crystal, space group, functional, result
Cr1 Ni2 O6 Sn1, R3, r²SCAN+U, single-crystal elastic constant C15 0.6 GPa
C16H16N2O4Zn, P2/c, r²SCAN+rVV10, single-crystal elastic constant C11 10.4 GPa; single-crystal elastic constant C12 11.5 GPa; single-crystal elastic constant C13 13.4 GPa; single-crystal elastic constant C22 22.5 GPa; single-crystal elastic constant C23 17.3 GPa; single-crystal elastic constant C33 23.7 GPa